DFT results

| compound | symmetry | system | functional | remark | result |
|---|---|---|---|---|---|
| Ti4GeN2 | Cmcm | (130) surface | DFT-r2SCAN | - | work function 3.8 eV |
| V$_2$FeB$_2$ | P4/mbm | transition: Néel | DFT-r2SCAN | - | energy of disordered spins above the order 43 meV per spin; share of their size that disordered spins keep 97 %; change of pressure as the spins disorder -0.1 GPa |
| SrNiTeO$_6$ | P312 | - | DFT-r2SCAN | - | density 5.17 g/cm³; energy above competing phases -45 meV/atom; cohesive energy 4.51 eV/atom |
| TbAu2Al2(100) | P4/nmm | - | DFT-r2SCAN | - | surface energy 1.4 J/m2 |
| Y$_2$TaC$_2$ | C2/c | - | DFT-r2SCAN | - | density 7.34 g/cm³; energy above competing phases -13 meV/atom; cohesive energy 6.84 eV/atom; states at Fermi level 0.39 per eV per atom |
| (111)-oriented Y$_4$Zr$_3$O$_{12}$ surface | P-1 | - | DFT-r2SCAN | - | surface energy 1.0 J/m2 |
| CsNbN$_2$ | Fd-3m | - | DFT-r2SCAN | - | density 4.79 g/cm³; energy above competing phases 9 meV/atom; cohesive energy 5.18 eV/atom |
| Ta$_5$W$_2$ | R-3m | - | r2SCAN+rVV10 | - | bulk modulus 234 GPa |
| InGeTe$_3$ | P-31m | - | optB86b-vdW | - | volume 32 Å³/atom |
| Ca$_3$Ga$_2$N$_4$ | C2/c | neutral N vacancy defect (Vac$_\text{N}$) | DFT-r2SCAN | - | change of the net moment by a vacancy 1 μB |
| WMo$_3$Se$_8$ | P-6m2 | - | the Wannier-Mott model (on r2SCAN's masses and permittivity) | by the Wannier-Mott model | calculated binding energy of the exciton that the optical gap counts 0.04 eV |
| (02-21)-oriented LaYO$_2$ surface | R-3m | - | DFT-r2SCAN | - | work function 2.5 eV |
| Cu$_2$BeGeSe$_4$ | I-42m | - | DFT-r2SCAN | - | energy of formation -0.4 eV/atom |
| monoclinic VTe2 | C2/m | - | r2SCAN+rVV10 | - | energy of formation -0.5 eV/atom |
| Cu$_4$TeSe$_5$ | Pmmn | neutral Cu vacancy defect (Vac$_\text{Cu}$), Cu-rich limit | DFT-r2SCAN | - | defect formation energy 0.6 eV |
| CsCdBi | P4/nmm | - | r2SCAN+rVV10 | - | energy of formation -0.5 eV/atom |
| (102)-oriented PbS$_3$ surface | P2$_1$/m | - | r2SCAN+rVV10 | - | surface energy 0.2 J/m2 |
| Sc5S2 | C2/c | - | DFT (LDA) | - | volume 19 Å³/atom |
| YTa3N6 | Pmc21 | - | DFT-r2SCAN | - | volume 11 Å³/atom |
| Nb4GaB | P4/mcc | (100) surface | DFT-r2SCAN | - | work function 4.2 eV |
| Ca$_3$Ni$_2$As$_3$ | Cmcm | - | DFT-r2SCAN | - | density 4.88 g/cm³; energy above competing phases 58 meV/atom; cohesive energy 3.97 eV/atom; states at Fermi level 0.46 per eV per atom |
| RhSn$_6$Ir$_3$S$_6$ | R-3 | - | DFT-HSE06 | - | calculated least direct gap 1.12 eV; calculated band gap with spin-orbit coupling 1.15 eV |
| SrZnF4 | I41/a | - | DFT-r2SCAN | - | bulk modulus 66 GPa |
| CuNb$_2$CS$_2$ | P3m1 | - | DFT-PBEsol | - | bulk modulus 173 GPa |